DFT results

When PbZnTe2 (R-3m) is calculated with PBEsol, the enthalpy of formation is -0.23 eV/atom. We ran r2SCAN on CuZr (Pm-3m) (remark: doubtful: it includes the strain energy of another functional's geometry) and found that its enthalpy of formation is -0.09 eV/atom. We ran PET-OMAD-S (machine-learned potential) on Hf3TiAlSi3 (Pm) and found that its enthalpy of formation is -0.76 eV/atom. When Rb2PtC2 (P-3m1) is calculated with MACE-MPA-0 (machine-learned potential), the enthalpy of formation is -0.13 eV/atom. We ran r2SCAN on Nb4AlTe8 (F-43m) (remark: doubtful: it includes the strain energy of another functional's geometry) and found that its enthalpy of formation is -0.55 eV/atom. We ran SevenNet-l3i5 (machine-learned potential) on Sr2HfSnO6 (Fm-3m) and found that its enthalpy of formation is -2.79 eV/atom. We ran PBEsol on TiMoNi2Si4 (P2/m) (remark: doubtful: it includes the strain energy of another functional's geometry) and found that its enthalpy of formation is -0.48 eV/atom. We ran optB88-vdW on Sb2Te3 (Pnma) (remark: doubtful: it includes the strain energy of another functional's geometry) and found that its enthalpy of formation is -0.03 eV/atom. Experiment gives Sb2Te3 (rhombohedral, R-3m) a formation enthalpy of -56.5 kJ/mol (298 K). We ran PBEsol on MgZn2-type BaMg2 and found that its enthalpy of formation is -0.10 eV/atom. As measured, it has a formation enthalpy of -6.4 kJ/mol, or -0.022 eV/atom (MgZn2 type (C14), 298 K). We ran PET-MAD-S 1.6 (machine-learned potential) on AuScHg2 (Fm-3m) and found that its enthalpy of formation is -0.35 eV/atom. We ran PBEsol on LiNbBr3 (P63/mmc) and found that its enthalpy of formation is -0.92 eV/atom. We ran SevenNet-0 (machine-learned potential) on Cu2ZnO4 (I41/amd) and found that its enthalpy of formation is -0.75 eV/atom. When TiWCN (R3m) is calculated with PW91, the enthalpy of formation is -0.84 eV/atom. When KRbInCuCl6 (F-43m) is calculated with PET-OMat-S (machine-learned potential), the enthalpy of formation is -1.48 eV/atom. When Li2PbNb2O7 (I4/mmm) is calculated with LDA, the enthalpy of formation is -2.71 eV/atom. We ran MS2 on GaAlB2N4 (P1) (P1 order with 58% unlike pairs) (remark: doubtful: it includes the strain energy of another functional's geometry) and found that its enthalpy of formation is -0.81 eV/atom.